## MgZnO2 (Pmc21) with Al on 3.12% of the Mg sites (6.6×10²⁰ cm⁻³), ordered alloy, periodic array of neutral dopants, at the undoped r2SCAN lattice, no spin-orbit coupling
TASK on r2SCAN geometries results
remark: not checked against measurements
Fermi level above the conduction band edge: 0.684 eV

## α-Ga2O3 (R-3c) containing 1.3×10²¹ cm⁻³ substitutional Hf on Ga sites (3.12% site fraction), neutral dopants in a periodic supercell, undoped r2SCAN lattice parameters, without SOC
LAK on r2SCAN geometries results
remark: not checked against measurements
Fermi level above the conduction band edge: 1.223 eV

## InGaZnO4 (space group R3m) doped with 1.4×10²¹ cm⁻³ Re on 11.1% of the In sites, crystalline, Ga and Zn in distinct layers, ordered neutral dopants, lattice constants fixed at pristine r2SCAN values, SOC neglected
TASK on r2SCAN geometries results
remark: not checked against measurements
Fermi level above the conduction band edge (undoped host with as many electrons in rigid bands): 1.249 eV
density of states at the Fermi level (undoped host with as many electrons in rigid bands): 2.1e+21 per eV per cm³

## Si-substituted GaP (F-43m, 1.56% Si occupancy on the Ga site, 3.9×10²⁰ cm⁻³), neutral dopants in a periodic supercell, undoped r2SCAN lattice parameters, without SOC
r2SCAN meta-GGA results
remark: not checked against measurements; the sampled k-points may miss some valleys
Fermi level above the conduction band edge (undoped host with as many electrons in jellium): 0.141 eV

## Zn2SnO4 (P4122):Ti_Zn 6.25%, 1.5×10²¹ cm⁻³, neutral dopants periodically arranged on sites of symmetry 2 with 6-fold oxygen coordination, undoped lattice constants from r2SCAN, SOC omitted
r2SCAN meta-GGA results
remark: not checked against measurements; the Fermi level is uncertain
Fermi level above the conduction band edge: 1.351 eV

## Se-substituted BAs (F-43m, 1.56% Se occupancy on the As site, 5.7×10²⁰ cm⁻³), neutral dopants in a periodic supercell, undoped r2SCAN lattice parameters, without SOC
HSE06 on r2SCAN geometries results
remark: not checked against measurements
Fermi level above the conduction band edge: 0.184 eV

## Se-substituted InSb (F-43m, 6.25% Se occupancy on the Sb site, 9.0×10²⁰ cm⁻³), periodically arranged neutral impurities, cell dimensions from r2SCAN+rVV10 for the undoped crystal, no spin-orbit interaction
HSE06 on r2SCAN geometries results
remark: not checked against measurements; the sampled k-points may miss some valleys
Fermi level above the conduction band edge (undoped host with as many electrons in jellium): 1.131 eV

## bulk ZnSe (F-43m) in which Br substitutes for 6.25% of the Se (N_Br = 1.4×10²¹ cm⁻³), neutral dopants in a periodic supercell, undoped r2SCAN lattice parameters, without SOC
LAK on r2SCAN geometries results
remark: not checked against measurements; the sampled k-points may miss some valleys
Fermi level above the conduction band edge (undoped host with as many electrons in jellium): 1.235 eV

## α-Ga2O3 (R-3c) containing 2.6×10²¹ cm⁻³ substitutional Cl on O sites (4.17% site fraction), neutral dopants in a periodic supercell, undoped r2SCAN lattice parameters, without SOC
r2SCAN meta-GGA results
remark: not checked against measurements
Fermi level above the conduction band edge (undoped host with as many electrons in rigid bands): 1.804 eV
density of states at the Fermi level (undoped host with as many electrons in rigid bands): 3e+21 per eV per cm³

## bulk ZnTe (F-43m) in which I substitutes for 6.25% of the Te (N_I = 1.1×10²¹ cm⁻³), periodically arranged neutral impurities, cell dimensions from r2SCAN+rVV10 for the undoped crystal, no spin-orbit interaction
TASK on r2SCAN geometries results
remark: not checked against measurements; the sampled k-points may miss some valleys
Fermi level above the conduction band edge: 0.602 eV